Au₄GaPb (space group R3), pressure: 12 GPa / GGA-PBEsol / volumetric strain: -9.807 %